First-principles data

Ru2FeAl [Fm-3m] was studied in PBEsol (remark: not the ground state; without LO-TO splitting), where its highest Γ-point phonon frequency equals 348 cm-1.
LuCuMgAs2 [P3m1] was studied in PET-MAD-S 1.6 (machine-learned potential) (remark: without LO-TO splitting), where its highest Γ-point phonon frequency equals 309 cm-1.